We ran SevenNet-0 (machine-learned potential) on Mg5Pd (space group P4/mmm) and found that its C44 is 15.34 GPa, its Poisson's ratio νH in the Hill approximation is 0.371, its polycrystalline P-wave velocity is 4.652 km/s, its vt (polycrystal) is 2.108 km/s and its θD from elastic constants is 258.7 K. We ran PET-OMat-S (machine-learned potential) on tetragonal VWSn (space group I4/mmm, tetragonal) and found that its C44 is 51.47 GPa, its Poisson's ratio νH in the Hill approximation is 0.307, its polycrystalline P-wave velocity is 4.381 km/s, its vt (polycrystal) is 2.312 km/s and its θD from elastic constants is 292.3 K.